Computed values

cubic Hf2MnRu [Fm-3m], at the lattice parameters of Ta2MnRu by revTPSS -> DOS near E_F (about ±0.2 eV) 0.735 states/eV per atom, average v_F 4.269 10⁵ m/s, highest spin magnetic moment among all atomic sites 0.263 μB
LaZrBi [P4/nmm] by HSE -> formation energy from the elements -0.76 eV atom⁻¹
L12 PtNi3 [Pm-3m], -1% biaxial strain in the (110) plane by LDA (remark: doubtful) -> energy relative to the unstrained structure 3.160 meV/atom, mean biaxial stress (tension positive) -4.582 GPa
rhombohedral ScNaS2 [R-3m] by PET-OMAD-S (machine-learned potential) -> formation energy from the elements -1.53 eV atom⁻¹
Mg2AlNbO6 [Fm-3m] by LDA (remark: doubtful: it includes the strain energy of another functional's geometry) -> formation energy from the elements -2.76 eV atom⁻¹
cubic Ca3Zn [Pm-3m] by LDA -> mean atomic volume 30.3 Å3/atom
trigonal Al2B [P-3m1] by SevenNet-0 (machine-learned potential) -> formation energy from the elements 0.07 eV atom⁻¹
hexagonal Hf2CuC [P6_3/mmc] by r²SCAN+SOC -> DOS near E_F (about ±0.2 eV) 0.603 states/eV per atom
cubic Cs2SrRuO6 [Fm-3m] by WC -> m_e* 0.77 m0
Sr2AgGa3 [P-6m2] by GGA-PBEsol -> resistivity ρ at 300 K 45.8 μΩ·cm
trigonal MgZn2Te3 [P3m1] by r²SCAN -> mean atomic volume 30.2 Å3/atom
orthorhombic ScPt2In [Cmcm] by LDA -> computed E_g 0.00 eV